With DFT-HSE06, we obtain for a gold substitutional on gallium in GaP (M<sub>tot</sub> = 1 μ_B at q = -1, M<sub>tot</sub> = 0 μ_B at q = -2) (remark: such values missed their lab check) a structural relaxation energy of the q = -1 state from the atomic positions of the q = -2 state of 0.15 eV, a dimensionless Huang–Rhys coupling constant S for the defect relaxing in charge state -1 from its charge -2 geometry of 8.4, an effective phonon energy at charge -1, -1/-2 configuration coordinate of 16 meV, a structural relaxation energy of the q = -2 state from the atomic positions of the q = -1 state of 0.15 eV, a dimensionless Huang–Rhys coupling constant S for the defect relaxing in charge state -2 from its charge -1 geometry of 8.4 and an effective phonon energy at charge -2, -1/-2 configuration coordinate of 16 meV.